Simulation summary

At the r²SCAN level, B on the N site (BN) (next to 1 Mo and 5 Sc) in MoSc3N4 (P2/c, monoclinic) (1 in 16) shows a density of states within about 0.4 eV of the Fermi level of 0.209 states/eV per atom.
According to PET-OMAD-S (machine-learned potential), Ti4CuGa5 (P4/m) (remark: without LO-TO splitting) has a highest zone-center phonon of 268 cm-1.
According to PBEsol+DMFT, the (010) surface of BaVS3 (Cmc21) (22.8 Å film) has a largest lasting moment of a d shell in the paramagnet of 0.856 μB, a largest instantaneous moment of a d shell of 1.876 μB and a mass enhancement of the quasiparticles of 1.756.
At the HSE level, a (11-20)-oriented surface of RuFrF6 (R-3m, rhombohedral) (12.2 Å film) shows a surface energy of 0.07 J/m2.
According to MS0, ZrMnCu2S4 (Fmm2, orthorhombic) has a largest spin moment on one atom of 4.219 μB.
At the r2SCAN+rVV10 level, the (100) surface of CaRhNiSi2 (I-4m2) (7.9 Å film) shows a density of states within about 0.2 eV of the Fermi level of 0.649 states/eV per atom.
At the r2SCAN+SOC level, the (101) surface of HfSb2 (I4/mcm) (9.0 Å film) shows a calculated band gap of 0.00 eV.
According to vdW-DF2, the (10-11) surface of Co2NiCu2 (R-3m) (8.5 Å film) has a calculated band gap of 0.00 eV.
According to HSE, Mg6Si2N (Fm-3m, cubic) has a density of states within about 0.4 eV of the Fermi level of 0.311 states/eV per atom.
At the HSE level, MgSr8Ba2 (C2/m, monoclinic) (remark: doubtful: it includes the strain energy of another functional's geometry) shows a formation energy of 0.04 eV/atom.
According to MACE-MPA-0 (machine-learned potential), In3VO6 (R3, rhombohedral) has a bulk modulus of 160 GPa.
According to GGA-PBEsol, S on the C site (SC) in Sc3C2 (P-3m1, trigonal) (1 in 14) has a density of states within about 0.4 eV of the Fermi level of 0.492 states/eV per atom.
At the GGA-PBEsol level, Zn substituting for B in CuBS2 (I-42d) (1 in 10) shows a substitution energy of 0.05 eV.
At the BEEF-vdW level, a (10-10)-oriented surface of NiHfGe (P63mc, hexagonal) (3.5 Å film) (remark: doubtful: it includes the strain energy of another functional's geometry) shows a surface energy of 1.96 J/m2.
According to r²SCAN, a (10-11)-oriented surface of Y4SeS2 (R-3m, rhombohedral) (16.6 Å film) has a density of states within about 0.2 eV of the Fermi level of 0.581 states/eV per atom.
At the PBEsol+SOC level, Pd2ZrO6 (P-31m, trigonal) shows a calculated widest gap near the Fermi level of 1.144 eV and a calculated gap between filled and empty levels of 1.144 eV.